First-principles data

DFT (r2SCAN) gives a Zn atom (bonded to 4 O; 2.53 Å from the defect) at interstitial H (charge +1; as a hydroxyl; nearest metals Zn at 2.5 Å, In at 2.6 Å, In at 2.7 Å, In at 2.9 Å and In at 3.1 Å) in non-crystalline In-Zn oxide of metal composition In:Zn = 5:1 (remark: such values missed their lab check; a learned potential made the glass) a zinc-67 quadrupolar coupling C_Q of 36.0 MHz and a quadrupolar asymmetry of 0.18.